When TiNiGe [P-62m] (-1.6% biaxial strain in the (10-10) plane) is calculated with PBEsol, the near-Fermi-level density of states (DOS, window half-width ≈ 0.2 eV) is 0.623 states/eV per atom, the elastic strain energy is 6.202 meV per atom and the mean in-plane stress (negative in compression) is -4.712 GPa.

We ran r²SCAN+rVV10 on Bi2GaSbTe6 [Pm] and found that its near-Fermi-level density of states (DOS, window half-width ≈ 0.2 eV) is 0.053 states/eV per atom.

When ordered Sn0.5Ge0.125Si0.375 [P3m1] (at 3 GPa) is calculated with r2SCAN, the near-Fermi-level density of states (DOS, window half-width ≈ 0.2 eV) is 0.227 states/eV per atom.

We ran r2SCAN on TiNbCd8 [P4/m] and found that its near-Fermi-level density of states (DOS, window half-width ≈ 0.2 eV) is 0.443 states/eV per atom, its spin polarization near the Fermi level is -9.07 % and its maximum site-projected spin moment is 1.848 μB.

When NiSi (nickel monosilicide) [Pmmn] (+1.2% shear strain between [100] and [001]) is calculated with PBEsol, the near-Fermi-level density of states (DOS, window half-width ≈ 0.2 eV) is 0.278 states/eV per atom, the ⟨vF⟩ is 5.911 10⁵ m/s, the elastic strain energy is 0.605 meV per atom and the shear stress σs is 1.431 GPa.

When HfPdAuAl [F-43m] is calculated with PBEsol, the near-Fermi-level density of states (DOS, window half-width ≈ 0.2 eV) is 0.440 states/eV per atom, the ⟨vF⟩ is 6.044 10⁵ m/s, the Voigt–Reuss–Hill shear modulus is 15.14 GPa, the polycrystalline Young's modulus (Hill) is 44.07 GPa, the stiffness matrix element C11 is 175.5 GPa and the stiffness matrix element C12 is 161.6 GPa.

When rocksalt indium phosphide (+0.8% uniaxial strain along [110]) is calculated with GAM, the near-Fermi-level density of states (DOS, window half-width ≈ 0.2 eV) is 0.586 states/eV per atom, the ⟨vF⟩ is 5.975 10⁵ m/s, the elastic strain energy is 0.473 meV per atom and the axial stress under uniaxial loading (tensile positive) is 0.769 GPa.

When Cu2NiMoO6 [R3] is calculated with PBEsol+SOC, the near-Fermi-level density of states (DOS, window half-width ≈ 0.2 eV) is 0.581 states/eV per atom, the maximum site-projected spin moment is 1.409 μB and the highest atom-resolved orbital moment mL in absolute value is 0.108 μB.